When the reaction Ru(C2H5)Cp(CO)2* → Ru(C2H5)Cp(CO)* + CO* on Ru(0001) precovered with 10.1 O per nm² (simulation cell of 1.59 nm² in the surface plane) is calculated with optB88-vdW//rev-vdW-DF2 (remark: the same calculation in rev-vdW-DF2 missed its lab check on clean surfaces' barriers; any barrier to entering the layer is left out), the transition-state energy referenced to the vapour-phase reactant is -1.12 eV.